DFT results

| Formula | Case | Theory | Remark | Result |
|---|---|---|---|---|
| reaction star-C4* → CCC* + C* on Al/Sc-terminated Al3Sc(111) | star-C4: three bare carbon atoms around a fourth | harmonic transition-state theory on rev-vdW-DF2 | this method missed its lab check on barriers | log10 k_fwd (s⁻¹) at 200 °C -6.6; log10 k_fwd (s⁻¹) at 300 °C -3.1; log10 k_fwd (s⁻¹) at 400 °C -0.6 |
| reaction TiCpCl3* + H* → TiCl3* + CpH* on Al-terminated γ-TiAl(110) | - | harmonic transition-state theory on r2SCAN+rVV10//rev-vdW-DF2 | the same calculation in rev-vdW-DF2 missed its lab check on barriers; the energy of spin polarization is rev-vdW-DF2's; the path may rise further; only an estimate, as no saddle converged; the slab's lower magnetic state isn't used | log10 of the forward rate constant in site⁻¹ s⁻¹ at 200 °C and unit coverages 2.2; log10 of the forward rate constant in site⁻¹ s⁻¹ at 300 °C and unit coverages 3.9; log10 of the forward rate constant in site⁻¹ s⁻¹ at 400 °C and unit coverages 5.1; 300 °C reverse rate constant per site at unit coverages, log10(k/s⁻¹) 7.4 |
| decomposition of adsorbed CH₂ to adsorbed CH and adsorbed H on the silicon-terminated (101̄1) face of hexagonal MoSi₂ | - | harmonic transition-state theory on optB88-vdW//rev-vdW-DF2 | the same calculation in rev-vdW-DF2 missed its lab check on barriers | log10 k_fwd (s⁻¹) at 200 °C 5.3; log10 k_fwd (s⁻¹) at 300 °C 6.7; log10 k_fwd (s⁻¹) at 400 °C 7.6; 300 °C reverse rate constant per site at unit coverages, log10(k/s⁻¹) 7.4 |
| CCHCHCO* dissociation into CHCHC* and CO* on Ir(211) | - | harmonic transition-state theory on RPBE//rev-vdW-DF2 | - | log10 k_fwd (s⁻¹) at 200 °C 9.3; log10 k_fwd (s⁻¹) at 300 °C 10.0; log10 k_fwd (s⁻¹) at 400 °C 10.6; 300 °C reverse rate constant per site at unit coverages, log10(k/s⁻¹) -2.2 |
| cyclo[CCHCHCHCHCH](ads) → cyclo[CCCHCHCHCH](ads) + H(ads) over Si-terminated Mo₃Si (110) | - | harmonic transition-state theory on RPBE//rev-vdW-DF2 | - | log10 k_fwd (s⁻¹) at 200 °C 7.7; log10 k_fwd (s⁻¹) at 300 °C 8.7; log10 k_fwd (s⁻¹) at 400 °C 9.5; 300 °C reverse rate constant per site at unit coverages, log10(k/s⁻¹) 10.1 |
| the reaction Ta(NH2)I* → Ta(NH)I* + H* on N-terminated ε-TaN(10-11) | - | harmonic transition-state theory on r2SCAN+rVV10//rev-vdW-DF2 | the same calculation in rev-vdW-DF2 missed its lab check on barriers | log10 k_fwd (s⁻¹) at 200 °C 5.2; log10 k_fwd (s⁻¹) at 300 °C 6.5; log10 k_fwd (s⁻¹) at 400 °C 7.5; 300 °C reverse rate constant per site at unit coverages, log10(k/s⁻¹) -3.8 |
| step AlF(ad) + H(ad) → HF(ad) + Al(ad) on the Mo (321) facet | - | harmonic transition-state theory on optB88-vdW//rev-vdW-DF2 | the same calculation in rev-vdW-DF2 missed its lab check on barriers | log10 of the forward rate constant in site⁻¹ s⁻¹ at 200 °C and unit coverages -11.8; log10 of the forward rate constant in site⁻¹ s⁻¹ at 300 °C and unit coverages -7.4; log10 of the forward rate constant in site⁻¹ s⁻¹ at 400 °C and unit coverages -4.3; 300 °C reverse rate constant per site at unit coverages, log10(k/s⁻¹) 10.6 |
| the reaction Ru(C2H5)Cp(CO)2* → RuCp(CO)2* + C2H5* on Ru(0001) precovered with 5.0 O per nm² | 1.59 nm² cell | harmonic transition-state theory on RPBE//rev-vdW-DF2 | may be too fast, as any rise to the separated fragments isn't counted; the reactant is unbound in this method, so this means little | log10 k_fwd (s⁻¹) at 200 °C 3.5; log10 k_fwd (s⁻¹) at 300 °C 5.1; log10 k_fwd (s⁻¹) at 400 °C 6.3 |
| dissociation of adsorbed SiClCH₃ into adsorbed CH₃ and SiCl on the Si-terminated NbSi₂(101̄2) surface | - | harmonic transition-state theory on r2SCAN+rVV10//rev-vdW-DF2 | the same calculation in rev-vdW-DF2 missed its lab check on barriers; the surface itself rearranges | log10 k_fwd (s⁻¹) at 200 °C 1.6; log10 k_fwd (s⁻¹) at 300 °C 3.4; log10 k_fwd (s⁻¹) at 400 °C 4.7; 300 °C reverse rate constant per site at unit coverages, log10(k/s⁻¹) -1.0 |
| elementary step Ta(C₂H₅)Cl₄(ads) + H(ads) → TaCl₄(ads) + C₂H₆(ads) on the Al-terminated (110) surface of Al₃Ta | - | harmonic transition-state theory on r2SCAN+rVV10//rev-vdW-DF2 | the same calculation in rev-vdW-DF2 missed its lab check on barriers; a lower minimum lies just before the saddle | log10 of the forward rate constant in site⁻¹ s⁻¹ at 200 °C and unit coverages 8.5; log10 of the forward rate constant in site⁻¹ s⁻¹ at 300 °C and unit coverages 9.3; log10 of the forward rate constant in site⁻¹ s⁻¹ at 400 °C and unit coverages 9.8 |
| the reaction CCCHCHCHCHCHO* → CCCHCHCHCHCO* + H* on Cu(111) | - | harmonic transition-state theory on optB88-vdW//rev-vdW-DF2 | the same calculation in rev-vdW-DF2 missed its lab check on barriers | log10 k_fwd (s⁻¹) at 200 °C 1.1; log10 k_fwd (s⁻¹) at 300 °C 3.4; log10 k_fwd (s⁻¹) at 400 °C 5.0; 300 °C reverse rate constant per site at unit coverages, log10(k/s⁻¹) 6.1 |
| reaction RhF₂* + H* → RhF* + HF* on the Al/Rh-terminated RhAl(110) surface | - | harmonic transition-state theory on optB88-vdW//rev-vdW-DF2 | the same calculation in rev-vdW-DF2 missed its lab check on barriers; only an estimate, as no saddle converged; further bonds break past the saddle | log10 of the forward rate constant in site⁻¹ s⁻¹ at 200 °C and unit coverages -1.1; log10 of the forward rate constant in site⁻¹ s⁻¹ at 300 °C and unit coverages 1.6; log10 of the forward rate constant in site⁻¹ s⁻¹ at 400 °C and unit coverages 3.5; 300 °C reverse rate constant per site at unit coverages, log10(k/s⁻¹) 11.1 |